First-principles data

r²SCAN+rVV10 run on hydrogenated a-SiC containing 42 atom % H (Si40C44H60 supercell), reaction Si-Si + CH3OH → Si-OCH3 + H-Si of one molecule with one Si-Si bond, at one 2.39 Å bond picked for a low transition state, with the attacked Si bonded to 2 C and 2 Si, and the leaving Si to 1 H, 2 C and 1 Si at angles of 98°, 116° and 116° to the bond, with the molecule beside it, before it reacts (remark: the glass is a bond-switching model) finished: attacked silicon to leaving silicon distance = 2.39 Å, Si(attacked)–O(molecule) distance = 5.22 Å, O(molecule)–H(transferred) distance = 0.97 Å, r(leaving Si···transferred H) = 5.99 Å